DFT results

compound  case  method  remark  ΔBE(Ta 4f7/2) vs. the substrate peak [eV]
bare θ-TaN(0001), ending in Ta  surface Ta atom (bonded to 3 N, and to Cl and Mo of the adsorbate; 0.1 Å above the adsorbate-free surface's top heavy atom) beside reacted MoCl5 (split into Cl2Mo (on Ta) and 3 × Cl (on Ta)), surface coverage 1.12 nm⁻²  PBEsol ΔSCF on r2SCAN+rVV10 geometries  its lab check passed, but had no case like this; the surface is metastable, as it has a lower form; other products may be lower  -0.50